compound  space group  system  theory  remark  result
(100)-oriented RhCoBaGe2 surface  I-4m2, #119  4.1-Å-thick slab  DFT (r2SCAN)  -  mean distance to the nearest neighbour 2.501 Å; distance between the film's outermost nuclei 3.114 Å; shortest distance between two atoms 2.251 Å
(010)-oriented V2TiC2 surface  Immm, #71  6.0-Å-thick slab  DFT (r2SCAN)  -  mean distance to the nearest neighbour 1.998 Å; distance between the film's outermost nuclei 4.234 Å; shortest distance between two atoms 1.922 Å
BaPtGa3  I4mm  (100) surface, 13.4 Å film  DFT (r2SCAN)  -  mean distance to the nearest neighbour 2.719 Å; distance between the film's outermost nuclei 11.62 Å; shortest distance between two atoms 2.521 Å
(10-10)-oriented Cu3Ir surface  P6_3/mmc, #194  4.5-Å-thick slab  DFT (r2SCAN)  -  mean distance to the nearest neighbour 2.505 Å; distance between the film's outermost nuclei 2.911 Å; shortest distance between two atoms 2.498 Å
(001)-oriented IrZr2P surface  P2_1/m, #11  7.1-Å-thick slab  DFT (r2SCAN)  -  mean distance to the nearest neighbour 2.562 Å; distance between the film's outermost nuclei 5.476 Å; shortest distance between two atoms 2.446 Å
(010)-oriented Bi2MnMgS4Br2 surface  C2/m, #12  7.8-Å-thick slab  hybrid DFT (HSE06)  not the ground state  mean distance to the nearest neighbour 2.520 Å; distance between the film's outermost nuclei 6.401 Å; shortest distance between two atoms 2.439 Å
(100)-oriented Bi2Sr4O surface  I4mm, #107  5.0-Å-thick slab  DFT (r2SCAN)  -  mean distance to the nearest neighbour 2.788 Å; distance between the film's outermost nuclei 4.654 Å; shortest distance between two atoms 2.379 Å
BaLaZn2Si2  P-3m1  (11-20) surface, 8.5 Å film  DFT (r2SCAN)  -  mean distance to the nearest neighbour 2.653 Å; distance between the film's outermost nuclei 6.933 Å; shortest distance between two atoms 2.327 Å
(110)-oriented TiZr2HfN4 surface  P4mm, #99  4.5-Å-thick slab  DFT (r2SCAN)  -  mean distance to the nearest neighbour 2.152 Å; distance between the film's outermost nuclei 2.426 Å; shortest distance between two atoms 2.089 Å
YSiO  R-3m  (11-20) surface, 7.5 Å film  DFT (r2SCAN)  -  mean distance to the nearest neighbour 2.216 Å; distance between the film's outermost nuclei 5.782 Å; shortest distance between two atoms 2.151 Å
MnFe3  P63/mmc  (0001) surface, 7.8 Å film  DFT (r2SCAN)  -  mean distance to the nearest neighbour 2.531 Å; distance between the film's outermost nuclei 6.899 Å; shortest distance between two atoms 2.495 Å
(10-11)-oriented Al7La6 surface  R-3m, #166  14.9-Å-thick slab  DFT (r2SCAN)  -  mean distance to the nearest neighbour 3.010 Å; distance between the film's outermost nuclei 14.39 Å; shortest distance between two atoms 2.790 Å
Sn2Ge3Se2Te3  R3m  (11-20) surface, 6.3 Å film  hybrid DFT (HSE06)  -  mean distance to the nearest neighbour 2.645 Å; distance between the film's outermost nuclei 4.357 Å; shortest distance between two atoms 2.314 Å
(311)-oriented fcc Ag surface  -  4.9-Å-thick slab  DFT (r2SCAN)  -  mean distance to the nearest neighbour 2.788 Å; distance between the film's outermost nuclei 3.400 Å; shortest distance between two atoms 2.788 Å
(100)-oriented SnScY surface  P4/nmm, #129  10.9-Å-thick slab  DFT (r2SCAN)  -  mean distance to the nearest neighbour 3.050 Å; distance between the film's outermost nuclei 8.907 Å; shortest distance between two atoms 2.937 Å
(101)-oriented Zn4Cu2Mg surface  I4/mmm, #139  7.7-Å-thick slab  DFT (r2SCAN)  -  mean distance to the nearest neighbour 2.507 Å; distance between the film's outermost nuclei 6.266 Å; shortest distance between two atoms 2.436 Å
(11-20)-oriented Nb2CN surface  P3m1, #156  4.6-Å-thick slab  DFT (r2SCAN)  -  mean distance to the nearest neighbour 2.095 Å; distance between the film's outermost nuclei 3.177 Å; shortest distance between two atoms 1.998 Å
(010)-oriented Al3CuY2 surface  Cm, #8  6.6-Å-thick slab  DFT (r2SCAN)  -  mean distance to the nearest neighbour 2.700 Å; distance between the film's outermost nuclei 4.731 Å; shortest distance between two atoms 2.443 Å
(001)-oriented Al2V5 surface  C2/m, #12  13.2-Å-thick slab  DFT (r2SCAN)  -  mean distance to the nearest neighbour 2.512 Å; distance between the film's outermost nuclei 11.73 Å; shortest distance between two atoms 2.390 Å
(001)-oriented Co5Ir2 surface  C2/m, #12  16.8-Å-thick slab  DFT (r2SCAN)  -  mean distance to the nearest neighbour 2.507 Å; distance between the film's outermost nuclei 15.94 Å; shortest distance between two atoms 2.383 Å
In2Sb2Se3Te3  P1, #1  two-dimensional (2D) nanosheet, 1L  rVV10  -  mean distance to the nearest neighbour 2.890 Å; height between the outermost atoms 7.204 Å; lattice constant a 4.168 Å; lattice constant b 7.268 Å
(010)-oriented GaCo4Y4 surface  C2/m, #12  4.0-Å-thick slab  DFT (PBEsol)  -  mean distance to the nearest neighbour 2.423 Å; distance between the film's outermost nuclei 2.642 Å; shortest distance between two atoms 2.214 Å
(110)-oriented AlRu3Nb2 surface  P4/mmm, #123  6.6-Å-thick slab  DFT (r2SCAN)  -  mean distance to the nearest neighbour 2.610 Å; distance between the film's outermost nuclei 4.577 Å; shortest distance between two atoms 2.541 Å
(11-20)-oriented Ga2Ag2Mg2Ba surface  R-3m, #166  11.3-Å-thick slab  DFT (r2SCAN)  -  mean distance to the nearest neighbour 2.796 Å; distance between the film's outermost nuclei 9.239 Å; shortest distance between two atoms 2.639 Å